Calculated properties

gaseous RuCpEt(CO)2⁺, doublet, cation of: dicarbonyl(cyclopentadienyl)(ethyl)ruthenium by ωB97X-D3(BJ) → Hirshfeld spin density on the ethyl group 0.06, net spin population on each carbon monoxide ligand by Hirshfeld partitioning 0.08